We ran optB88-vdW//r²SCAN+rVV10 on the reaction HfCl4 → HfCl3* + Cl* at a full inhibitor layer of phenol (bound by phenol → C6H5O* + ½ H2; 4.7 per nm²), less one molecule per cell, on clean (111) facet of Cu (1.48 nm² cell) (remark: not checked against measurements; from a constrained structure, not a true saddle; the inhibitors move aside, over an unknown barrier) and found that its transition-state energy (relative to the separated reactants) is 0.02 eV, its activation barrier (from the adsorbed state) is 0.67 eV and its shift of the transition-state energy by the inhibitor (inhibited less uninhibited surface, each at its best site) is 0.72 eV.